Computed values

(Zn, Si)-codoped Al0.67Sc0.33N in the rocksalt structure (8.33% and 8.33% of cation sites, respectively), unstressed, disorder represented by a single Al24Sc16Si4Zn4N48 quasirandom cell by r²SCAN+rVV10 → effective CN of Si 5.5, mean bond length of silicon atoms 1.960 Å, effective CN of N 5.5, mean bond length of nitrogen atoms 2.082 Å
adsorbed CH3CHCH2 on the Al-terminated ZrAl3(110) slab in the D0₂₃ structure by optB88-vdW//rev-vdW-DF2 (remark: the same calculation in rev-vdW-DF2 missed its lab check) → ΔE_ads (negative for stable adsorption) -1.00 eV, ΔE_form (ref. CH4(g) and H2(g)) 1.80 eV
Si(111) with one Cl on each top Si atom, etch step (*Si)3SiCl + H(g) → (*Si)2SiHCl + *Si• (H• breaking the Si-Si back bond), lateral cell area of 1.15 nm² by HSE06-D3(BJ)//r²SCAN+rVV10 (remark: not checked against measurements) → adsorption energy before reaction (negative if bound) -0.01 eV, E(product) − E(separated reactants) -0.51 eV
tungsten silicide (WSi2) in I4/mmm, tetragonal, W self-interstitial (W(i)) by PBEsol + transition-state theory with r²SCAN vibrations (remark: the same calculation in r2SCAN missed its lab check on diffusion in compounds; its lowest form is W on Si's site plus Si interstitial; a lower path may exist) → base-10 logarithm of the point-defect diffusivity (cm²/s) at 300 °C for migration within the basal plane -15.3
copper dialuminide (CuAl2) in I4/mcm, tetragonal, substrate-free layer, 0.99 nm thick, parallel to the (110) plane, 9 atomic layers, Al termination on both faces, as-cut d12 = 1.35 Å to the subsurface Al layer, ordered Cl overlayer on the top face, coverage 4.9 atoms nm⁻² by DFT-r2SCAN (remark: not checked against measurements) → [E(slab + n Cl) − E(slab) − (n/2) E(Cl2)]/n without ZPE -2.59 eV
the gas-phase dissociation AlH2(NiPr2) → AlH(NiPr2) + H by CCSD(T)//ωB97X-D3(BJ) (remark: not checked against measurements) → energy required to break the bond at T = 0 K 3.64 eV
V at the Cu(111)/TiN(111) coincidence interface with N-terminated TiN, area per solute 0.66 nm², supercell with 4:3 surface cells, rotation angle 30°, in-plane strains in TiN of -2.4% and -2.4% by DFT-r2SCAN (remark: not checked against measurements; an idealized interface, with no sites tried inside the TiN; the two sides sheared, so it depends on the coverage) → ΔE_seg^s, bulk Cu substitutional site → Cu fracture surface (negative if segregation is favored) 0.00 eV
the sublimation 1/2 Ga2(C2H6NO)2(Et)4(s) → GaC6H16NO(g) (C2H6NO has SMILES NCC[O-]), molecular crystal, space group P21/c, 2 formula units per primitive cell, hypothetical packing copied from the Al analogue by rev-vdW-DF2 (remark: this method missed its lab check on differences between like compounds; probably too high, as the crystal has no thermal expansion or disorder) → entropy of sublimation at 298 K and 1 bar 222 J/(mol K)
titanium mononitride (TiN) in Fm-3m, cubic, P interstitial (P(i)), energetically most favorable site, P dislodges N and takes its place, 6 Ti and 2 N around P, host N moved off regular sites, for PH3 decomposing to dissolved P and free H2 by RPBE on rescaled r²SCAN geometries (remark: not checked against measurements; the small cell strains the interstitial, raising its energy) → E_sol (no ZPE) 7.92 eV, ZPE-corrected solution energy (ZPE from r2SCAN) 7.78 eV
gas-phase reaction Hf(MeCp)2(CH3)2 + SiH(NH2)3 → HfH(MeCp)2(CH3) + Si(CH3)(NH2)3, second reactant: a molecular model of a hydride on nitride; surface modeled: silicon nitride by transition-state theory with Eckart tunneling on ωB97M-V//ωB97X-D3(BJ) (remark: not checked against measurements) → decadic logarithm of the reaction rate constant in cm³ per molecule per second at 100 °C in the high-pressure limit -28.7, decadic logarithm of the reaction rate constant in cm³ per molecule per second at 200 °C in the high-pressure limit -26.4, decadic logarithm of the reaction rate constant in cm³ per molecule per second at 300 °C in the high-pressure limit -24.9, decadic logarithm of the reaction rate constant in cm³ per molecule per second at 400 °C in the high-pressure limit -23.8
the transition state in the aqueous cleavage of the Ga-N bond of GaF2(H2O)-NHGa(OH)2(H2O) (a cluster model of GaN) by OH⁻, 3 further explicit waters, etchant at 1 mol/L, hydrolysis; at this point: Ga-N breaks by ωB97M-V/SMD//B3LYP-D4 → Ga-N WBO (bond to leaving group) 0.11, charge of the central Ga in Knizia's intrinsic atomic orbital scheme 1.41 e, IAO charge on the leaving N -0.99 e
Q³ α-cristobalite SiO2(101) surface (4.9 SiOH nm⁻²), band of the O-H stretch of weakly hydrogen-bonded OH bonded to Si (3 modes per cell) at the reacting site before the step O-HfBr3* + H2O → O-HfBr2(OH)* + HBr (earlier: HfBr4 binds at O-H and loses Br as HBr), lateral cell size 1.6 nm² by DFT-PBEsol → avg. bond length (stretching bonds) 0.979 Å
the aqueous cleavage of the Ge-Si bond of GeH(SiH3)(OH)-SiH3 (a cluster model of SiGe) by water (helped by H3PO4), 3 further explicit waters, etchant at 1 mol/L, direct path with no adduct by r²SCAN-D4/SMD//B3LYP-D4 (remark: this method missed its lab check) → Gibbs free energy of the reactant complex relative to the separated reactants at 25 °C 19.1 kJ mol⁻¹, Gibbs free energy ΔG of transition state 1 (where Ge–O forms, Ge–Si breaks and H is transferred) relative to the reactants at infinite separation at 25 °C 161.4 kJ mol⁻¹, Gibbs energy of the first intermediate relative to the separated reactants, with the bond broken and a new group on the center, 25 °C 155.6 kJ mol⁻¹, Gibbs free energy change at 25 °C from the separated reactants to the second intermediate, with the bond broken and a new group bonded to the central atom 158.5 kJ mol⁻¹, Gibbs energy ΔG of the post-reactive complex relative to the reactants at infinite separation (25 °C) -7.8 kJ mol⁻¹
amorphous 2:1:1 indium-gallium-zinc oxide, O atom (bonded to 2 In and 2 Zn; to 2 In, 1 Ga and 1 Zn without the defect; 2.41 Å from the defect) at interstitial H (charge +1; as a hydroxyl; nearest metals Zn at 2.5 Å, In at 2.6 Å, Zn at 2.7 Å, Ga at 2.9 Å and Zn at 2.9 Å) by DFT-r2SCAN (remark: not checked against measurements; a learned potential made the glass; includes a lasting rearrangement of the glass; without the cell's charged background, about 0.2 eV higher per unit of positive charge; with the core hole its sign may differ) → initial-state chemical shift of the O 1s binding energy from its mean in the defect-free film -0.23 eV, O 1s binding energy shift without final-state effects, relative to the same atom in the absence of the defect -0.03 eV
(100) face of cubic TaN carrying 15.6 adsorbed fluorine atoms per nm², with no adsorbates beforehand, removal of one surface atom as TaF5(g), lateral cell area of 0.77 nm² by RPBE//r²SCAN+rVV10 (remark: not checked against measurements; a rebuilt layer, which a real surface needn't reach; an upper bound; r2SCAN+rVV10's magnetism here may be an artefact; the slab may be too thin; the starting surface has a lower form) → energy required for removal at the least strongly held site found, any ligands being taken from the surface 3.89 eV
diplatinum silicide (Pt2Si) in I4/mmm, tetragonal, substrate-free layer, 0.2 nm thick, parallel to the (112) plane, thickness of 1 atomic plane by DFT-r2SCAN (remark: this method missed its lab check on elements' work functions) → WF 5.68 eV